Compound; Symmetry; Theory; Remark; Energy of mixing from BaAgBiSe3 and BaAgBiS3 in the P21/m structure [meV/atom]
Ba2Ag2Bi2SeS5; No. 6; DFT (LDA); doubtful: it includes the strain energy of another functional's geometry; 3.097